Simulation summary

Task: estimate the rev-vdW-DF2 result for the reaction H2* + Cl* → HCl* + H* on Al/Cu-terminated θ-CuAl2(101) (remark: not checked against measurements).
Answer: energy change of the surface reaction, each species adsorbed on its own 1.09 eV

Q: What does rev-vdW-DF2 give for the reaction Rh(EtCp)(cod)* + O* → Rh(cyclo[CCH2CH2CHCHCH2CH2CH])(EtCp)* + OH* on Rh(100) (cod: 1,5-cyclooctadiene) (remark: this method puts whole depositions too far uphill; an adsorbed state has a lower form, perhaps behind a barrier; an adsorbate's ring lies on the surface, and has nearly left its metal)?
A: The energy change of the surface reaction, each species adsorbed on its own is -2.18 eV.

Q: What does rev-vdW-DF2 on r²SCAN+rVV10 geometries give for the reaction Sn-O + H2 → Sn-H + H-O of one molecule with one Sn-O bond in glassy ZnSnO3 (attack at the Sn of one SnO6 unit, on a typical 2.18 Å bond whose leaving O is linked to 1 Zn and 2 Sn at 96° and 118° to it) (remark: the same calculation in r2SCAN+rVV10 missed its lab check on reaction energies; a learned potential made the glass; the search is unsure in glasses with a metal; reducing the cations instead may be far more favourable; the molecule falls apart with no barrier)?
A: The ΔE_r with respect to the isolated gas molecule and the empty glass host (exothermic if < 0) is 1.23 eV.

Task: estimate the r²SCAN+rVV10//rev-vdW-DF2 result for SiH2I2* → SiHI2* + H* on Si-terminated tetragonal WSi2(112) with 14.5 preadsorbed Si atoms/nm² (1.24 nm² of surface per periodic cell) (remark: not checked against measurements; the surface itself rearranges; the layer rearranges into a lower form than its reference; an adsorbed state may be short-lived; the search may have missed a lower arrangement of the layer).
Answer: energy change of the surface reaction, each species adsorbed on its own -1.39 eV

Task: estimate the rev-vdW-DF2//r²SCAN+rVV10 result for the reaction I* + H* → HI(g) (recombinative desorption) at two top atoms that face each other across a trough (Si-I and Si-H) on otherwise hydrogen-covered silicon (110) surface (cell cross-section 1.25 nm² parallel to the surface) (remark: not checked against measurements).
Answer: ΔE_rxn (separated products) 3.11 eV

Task: estimate the optB88-vdW//rev-vdW-DF2 result for the dissociation of adsorbed CH2CCHCCH2 to adsorbed CH2CCCCH2 and H on Sc/Si-terminated ScSi(010) (unit cell with c < a < b) (remark: not checked against measurements).
Answer: energy change of the surface reaction, each species adsorbed on its own -0.02 eV

Task: estimate the RPBE//rev-vdW-DF2 result for the dissociation of adsorbed Rh(CH2CHCH2)(CH2CHCH) into adsorbed Rh(CH2CHCH2) and CH2CHCH on mixed Al/Rh-terminated RhAl(110) precovered with 11.9 aluminum atoms per nm² (1.01 nm² of surface per periodic cell) (remark: this method puts whole depositions too far uphill).
Answer: energy change of the surface reaction, each species adsorbed on its own -1.55 eV

Q: What does RPBE//rev-vdW-DF2 give for the reaction Si3H8* → SiH3SiH2SiH2* + H* on Si-terminated MnP-type RhSi(011) (axes b < a < c) precovered with 8.8 Cl per nm² (1.58 nm² of surface per periodic cell) (remark: not checked against measurements)?
A: The energy change of the surface reaction, each species adsorbed on its own is -0.86 eV.

Task: estimate the rev-vdW-DF2 result for SiH3SiH* → SiH3* + SiH* on the Si-terminated HfSi(210) surface (b < c < a) (remark: not checked against measurements; an adsorbate has partly split).
Answer: energy change of the surface reaction, each species adsorbed on its own 0.08 eV

Task: estimate the rev-vdW-DF2//r²SCAN+rVV10 result for the reaction SiH4 → SiH3* + H* (dissociative adsorption) on clean Ta(110) (cell cross-section 1.23 nm² parallel to the surface) (remark: not checked against measurements).
Answer: E(product, best site found) − E(separated reactants) -2.79 eV

Q: What does RPBE//r²SCAN+rVV10 give for the etch step (*Ge)(*GeF)2GeF + F(g) → (*Ge)(*GeF)GeF2 + *GeF• (F• breaking the Ge-Ge chain bond) on Ge(110) with one F on each top Ge atom (simulation cell with a 1.36 nm² cross-section parallel to the surface) (remark: not checked against measurements)?
A: The reaction energy ΔE_r from the isolated reactants to the product is -2.17 eV.

Task: estimate the r²SCAN+rVV10 result for the reaction O-H* + Si2Cl6 → O-Si(SiCl3)Cl2* + HCl (first ligand exchange; SiCl3 = trichlorosilyl) on dried amorphous SiO2, with strained, exposed Si and 1.4 free OH per nm² (calculated in a cell of 1.45 square nanometers) (remark: not checked against measurements; one patch of a glass that a learned potential made).
Answer: energy of the separated products relative to the separated reactants -0.76 eV and ΔE (separated reactants → adsorbed products, before desorption) -0.55 eV

Task: estimate the r²SCAN+rVV10//rev-vdW-DF2 result for the reaction SiH3OC(CH3)(CHC(CH3)(O))* → SiH2OC(CH3)(CHC(CH3)(O))* + H* on Ni/Si-terminated NiSi(010) (axes b < a < c) (remark: not checked against measurements; a lower, chelated state may have been missed).
Answer: energy change of the surface reaction, each species adsorbed on its own -0.74 eV

Task: estimate the r²SCAN+rVV10 result for the reaction Si-N + H2S → Si-SH + H-N of one molecule with one Si-N bond in glassy Si2N2O (one 1.87 Å Si–N bond selected for low transition-state and low product energies, attacked Si with 1 O and 3 N neighbours, leaving N with 3 Si neighbours at 89° and 153° to the bond) (remark: this method missed its lab check on reaction energies; a learned potential made the glass).
Answer: ΔE_r with respect to the isolated gas molecule and the empty glass host (exothermic if < 0) -0.77 eV

Q: What does rev-vdW-DF2 give for the reaction CH3CCHC(CH3)O* → CH3CCHCCH3* + O* on Al-terminated Ni2Al3(10-11) (remark: not checked against measurements)?
A: The energy change of the surface reaction, each species adsorbed on its own is -1.53 eV.

Task: estimate the optB88-vdW//rev-vdW-DF2 result for the reaction AlH3I* → AlH3* + I* on Al/Cu-terminated η2-CuAl(001) (axes b < c < a) (remark: this method puts whole depositions too far uphill).
Answer: energy change of the surface reaction, each species adsorbed on its own -0.03 eV

Q: What does HSE06-D3(BJ)//r²SCAN+rVV10 give for the reaction Si2H5* → SiH2* + SiH3* (decomposition of an adsorbed fragment; the group's SiH3 moves to a surface Si atom that is two bonds from its site, and its Si atom bonds to a surface Ge atom that is two bonds from its site) at the two atoms of one dimer (Si-Si2H5 and Si-H) on otherwise clean Si0.5Ge0.5(001)-2×1, strained to the lattice of Si (−2.0%) (2.36 nm² cell) (remark: not checked against measurements; one random arrangement of the alloy; other bonds change too; the product isn't quite the equation's; the reference surface isn't in its lowest form)?
A: The reaction energy is 1.65 eV.

Task: estimate the rev-vdW-DF2 result for the reaction HfH(NH2)CpCl* → HfHCpCl* + NH2* on Hf/N-terminated HfN(100) (remark: this method puts whole depositions too far uphill).
Answer: energy change of the surface reaction, each species adsorbed on its own 0.73 eV

Task: estimate the rev-vdW-DF2 on r²SCAN+rVV10 geometries result for the reaction Si-O + HBr → Si-Br + H-O of one molecule with one Si-O bond in non-crystalline SiO2 with 1 mol of OH per 6 mol of Si (simulation cell Si36O75H6) (minimum encountered when sampling such bonds) (remark: the same calculation in r2SCAN+rVV10 missed its lab check on reaction energies; the glass is a bond-switching model).
Answer: ΔE_r with respect to the isolated gas molecule and the empty glass host (exothermic if < 0) -0.20 eV

Task: estimate the RPBE//r²SCAN+rVV10 result for the reaction N-Zr(NEtMe)3* + N2H4 → N-Zr(NEtMe)2(NHNH2)* + HNEtMe (co-reactant's ligand exchange; following N-H* + Zr(NEtMe)4 → N-Zr(NEtMe)3* + HNEtMe; the grafted Zr is bonded to one NH and one NH2 of the surface) on β-Si3N4(0001) (NH2: 6.0/nm², NH: 6.0/nm²) (calculated in a cell of 1.50 square nanometers) (remark: not checked against measurements).
Answer: energy of the separated products relative to the separated reactants -0.11 eV, net energy change from isolated reactants to isolated products at the most favorable site examined -0.71 eV, ΔE (separated reactants → adsorbed products, before desorption) 0.69 eV and desorption energy of the gaseous byproduct -0.80 eV

Q: What does rev-vdW-DF2 on r²SCAN+rVV10 geometries give for the reaction In-O + HF → In-F + H-O of one molecule with one In-O bond in glassy InGaZnO4 (for one 2.12 Å bond chosen for a low-energy transition state, attacked In bonded to 6 O, leaving O bonded to 1 Zn and 2 In at 116° and 138° to that bond) (remark: the same calculation in r2SCAN+rVV10 missed its lab check on reaction energies; a learned potential made the glass; other bonds change too; the search is unsure in glasses with a metal; the molecule falls apart with no barrier; the attacked bond doesn't fully break)?
A: The ΔE_r with respect to the isolated gas molecule and the empty glass host (exothermic if < 0) is -0.72 eV.

Q: What does r²SCAN+rVV10 give for the reaction Hf-O + HF → Hf-F + H-O of one molecule with one Hf-O bond in glassy La2Hf2O7 (at one 2.3 Å bond picked as typical, with the attacked Hf bonded to 7 O, and the leaving O to 3 Hf and 2 La at angles of 80°, 93°, 99° and 159° to the bond) (remark: this method missed its lab check on reaction energies; a learned potential made the glass; other bonds change too; the search is unsure in glasses with a metal; the molecule falls apart with no barrier; the attacked bond doesn't fully break)?
A: The ΔE_r with respect to the isolated gas molecule and the empty glass host (exothermic if < 0) is -0.22 eV.

Q: What does r²SCAN on r²SCAN+rVV10 geometries give for the reaction Si-H + NH3 → Si-NH2 + H2 of one molecule with one Si-H bond in amorphous Si:H at 10 at.% H concentration (cell composition H12Si108) (low-product site with a 1.51 Å Si–H bond, target Si bound to 1 H and 3 Si, leaving H bound to 1 Si) (remark: the same calculation in r2SCAN+rVV10 missed its lab check on reaction energies; a learned potential made the glass; some cells of the glass have a lower form)?
A: The E_products − E_reactants (free molecule and empty glass as reactants, byproduct removed to the gas phase) is -0.36 eV.

Q: What does optB88-vdW//rev-vdW-DF2 give for the reaction Ir(acac)(CO)* → Ir(CO)* + acac* on Ir(100) (acac: acetylacetonate) (remark: this method puts whole depositions too far uphill)?
A: The energy change of the surface reaction, each species adsorbed on its own is -0.06 eV.

Q: What does rev-vdW-DF2 give for H2O* → OH* + H* on EtCp-precovered Mo(110) (2.3 EtCp/nm²) (1.75 nm² of surface per periodic cell) (remark: not checked against measurements)?
A: The energy change of the surface reaction, each species adsorbed on its own is -1.58 eV.

Q: What does rev-vdW-DF2//r²SCAN+rVV10 give for the etch step *OH + *OH → *O + H2O(g) (H2O forming from OH and a neighbouring OH; once the site has reacted with 2 HBr) on bare monoclinic ZrO2(001) (1.07 nm² cell) (remark: not checked against measurements; the initial surface may have a lower form; the surface is metastable, as it has a lower form)?
A: The reaction energy including product desorption is 1.21 eV.

Task: estimate the RPBE//r²SCAN+rVV10 result for the etch step *Ru + *OH + HF(g) → *Ru-F + H2O(g) (HF turning OH into H2O; once the site has reacted with 1 HF) on Ru(0001), with a quarter layer of O in hcp hollows (2×2) (simulation cell with a 1.01 nm² cross-section parallel to the surface) (remark: not checked against measurements; other bonds change too).
Answer: minimum ΔE_rxn over the sites sampled (separated reactants → separated products) 0.09 eV

Q: What does ωB97M-V//r²SCAN+rVV10 give for the reaction Mg(C5H5)2(g) → MgC5H5* + C5H5* (dissociative adsorption; MgC5H5 goes to the Ga atom and C5H5 to the N atom) at two top atoms that face each other across a trough (bare Ga and bare N) on clean GaN(11-20) surface (cell cross-section 1.14 nm² parallel to the surface) (remark: not checked against measurements; one fragment hasn't reached its own site)?
A: The overall reaction energy, from the separated reactants to the product is -0.78 eV.

Task: estimate the r²SCAN+rVV10 result for the reaction La-O + HBr → La-Br + H-O of one molecule with one La-O bond in glassy La2O3 (one typical site: 2.48 Å bond, attacked La with 7 O neighbors, leaving O with 4 La neighbors, angles to the bond 93°, 98° and 103°) (remark: this method missed its lab check on reaction energies; a learned potential made the glass; other bonds change too; the search is unsure in glasses with a metal; the molecule falls apart with no barrier; the attacked bond doesn't fully break; includes a lasting rearrangement of the glass).
Answer: ΔE_r with respect to the isolated gas molecule and the empty glass host (exothermic if < 0) -1.12 eV

Task: estimate the r²SCAN+rVV10//rev-vdW-DF2 result for the reaction SiClI2* → SiClI* + I* on Mo/Si-terminated tetragonal MoSi2(110) (remark: not checked against measurements).
Answer: energy change of the surface reaction, each species adsorbed on its own -0.03 eV

Q: What does r²SCAN+rVV10 give for the reaction Te-O + HF → Te-F + H-O of one molecule with one Te-O bond in amorphous TeO2 (at one 2.13 Å bond picked for a low transition state, with the attacked Te bonded to 4 O, and the leaving O to 2 Te at an angle of 112° to the bond) (remark: this method missed its lab check on reaction energies; a learned potential made the glass; the molecule splits at another bond first)?
A: The ΔE_r with respect to the isolated gas molecule and the empty glass host (exothermic if < 0) is -0.79 eV.

Task: estimate the optB88-vdW//rev-vdW-DF2 result for the reaction Al(N(CH3)2)(CH3)2* → Al(CH3)2* + N(CH3)2* on Al-terminated D023-ZrAl3(110) (remark: this method puts whole depositions too far uphill).
Answer: energy change of the surface reaction, each species adsorbed on its own -0.01 eV